Calculated properties

Compound, Symmetry, Case, Functional, Remark, Result
Ir2MnTa, P4/mmm, "Hf_Ta defect, 1 in 8", r²SCAN, doubtful: it includes the strain energy of another functional's geometry, substitution energy -0.78 eV
NiTa3S6, P6322, "neutral V_Ta defect (site 1 of 2), 40-atom cell", LDA, -, density of states within about 0.4 eV of the Fermi level 0.515 states/eV per atom; spin polarisation near the Fermi level -2.69 %; net spin moment of the cell 2.141 μB; largest spin moment on one atom 0.598 μB